Compound	Case	Method	Electron affinity [eV]
AgBiCl4	freestanding sheet, +4% uniaxial strain along the shortest lattice vector	HSE06@PBE	4.56